HSE06 gives CdMgO<sub>3</sub>Zn (R3m) a volume of 13.3 Å³/atom.
PBEsol predicts that AlInZr<sub>6</sub> (P4/mmm) (remark: without LO-TO splitting) has a top optical phonon of 259 cm-1.
HSE06 gives HfZr2TiN4 (Pmm2) a volume of 11.2 Å³/atom.
r²SCAN+D3(BJ) predicts that STa<sub>6</sub>Te<sub>3</sub> (Amm2) has an energy of formation of -0.40 eV/atom.